According to LAK on r2SCAN geometries, a Ga atom (bonded to 4 O; 3.47 Å from the defect) at an O vacancy (charge +2; the missing O was bonded to 1 In, 1 Ga and 1 Zn; nearest metals Zn at 2.1 Å, In at 2.5 Å, Ga at 3.0 Å, Ga at 3.1 Å and Ga at 3.5 Å) in amorphous phase of InGaZnO₄ (270 K/ps quench) (remark: such values missed their lab check; a learned potential made the glass) has a ⁷¹Ga quadrupolar coupling constant C_Q of -22.6 MHz.